Calculations on Mg3Ti2Ru (P4/mmm) with LDA yield a formation energy per atom of -0.14 eV per atom.
With r2SCAN, we obtain for Na3VS2Se2 (Fmm2) a formation energy per atom of -1.17 eV per atom.
With rVV10, we obtain for FeC2N2SeS (Cm) (remark: not the ground state) a formation energy per atom of 0.18 eV per atom.
Calculations on CsRbPb2STe2 (Cm) with TPSS yield a formation energy per atom of -0.71 eV per atom.
Calculations on BaCa3O4 (Cmmm) with HSE06 yield a formation energy per atom of -2.83 eV per atom.
Calculations on Sr2PdPtSn6 (Amm2) with rMS-RPBEl yield a formation energy per atom of -0.65 eV per atom.
With SevenNet-l3i5 (machine-learned potential), we obtain for Ag2HgI4 (silver tetraiodomercurate(II)) (I-42m) a formation energy per atom of -0.40 eV per atom.
Calculations on MgTiCu4 (Cmmm) with PET-OMAD-S (machine-learned potential) yield a formation energy per atom of -0.09 eV per atom.